DFT results

| Crystal | System | Method | Remark | Stable charge with the Fermi level at the VBM of Si0.75Ge0.25 [e] | Stable charge with the Fermi level at the CBM of Si0.75Ge0.25 [e] |
|---|---|---|---|---|---|
| V_Si(H)_2 defect near the interface of a SiO2 overlayer on Si-strained Si0.75Ge0.25(001) | Si0.75Ge0.25 side of interface 1, d = 3.5 Å | HSE06 hybrid DFT | one site in one model; shallow levels aren't counted | 0.00 | -1 |